First-principles data

hexagonal FeGe in P6/mmm, no. 191, substitutional Ta impurity at the Ge site (Ta_Ge) (site 2 of 2), 1 out of 18; PBEsol+DMFT; largest screened d-shell local moment in the paramagnetic phase 1.148 μ_B; instantaneous d-shell moment (maximum over sites) 1.967 μ_B
orthorhombic CN3Ti4 in Cmmm, no. 65, substitutional F impurity at the N site (F_N) (site 1 of 2), with 16.7% fluorine; PBEsol+DMFT; largest screened d-shell local moment in the paramagnetic phase 0.068 μ_B; instantaneous d-shell moment (maximum over sites) 1.477 μ_B
MgCr6P4 in P-6m2, neutral Cr vacancy (4-fold site), 33-atom cell; PBEsol+DMFT; largest screened d-shell local moment in the paramagnetic phase 0.624 μ_B; instantaneous d-shell moment (maximum over sites) 2.062 μ_B
monoclinic Pt3SSe7Ti in Cm, no. 8, substitutional Sb impurity at the Pt site (Sb_Pt) (site 3 of 3), 1 out of 6; PBEsol+DMFT; largest screened d-shell local moment in the paramagnetic phase 0.071 μ_B; instantaneous d-shell moment (maximum over sites) 1.480 μ_B
Fe3PtPd2 in Pmmm; PBEsol+DMFT; largest screened d-shell local moment in the paramagnetic phase 2.748 μ_B; instantaneous d-shell moment (maximum over sites) 2.906 μ_B
NaLa2FeO6 in R-3; PBEsol+DMFT; largest screened d-shell local moment in the paramagnetic phase 2.872 μ_B; instantaneous d-shell moment (maximum over sites) 3.134 μ_B
CsCl-type AlCo, substitutional In impurity at the Al site (In_Al), 1 out of 16; PBEsol+DMFT; largest screened d-shell local moment in the paramagnetic phase 0.161 μ_B; instantaneous d-shell moment (maximum over sites) 1.324 μ_B
Sc5Ge3 in Fmmm, Mn substituting for Sc (14-fold site), 1 in 20; PBEsol+DMFT; largest screened d-shell local moment in the paramagnetic phase 3.495 μ_B; instantaneous d-shell moment (maximum over sites) 3.640 μ_B